Calculations on Br/Rh(100) with 10.5 Br atoms nm⁻² adsorbed on the originally clean surface (1.15 nm² surface cell) with r2SCAN+rVV10 (remark: a rebuilt layer, which a real surface needn't reach; from a provisional projection; its electronic state is in doubt; r2SCAN+rVV10's magnetism here may be an artefact) yield a mean Br-Rh ICOHP for added Br bonded to 4 Rh of -1.53 eV and a mean bromine–rhodium bond order (ICOBI) for added bromine bound to 4 Rh of 0.23.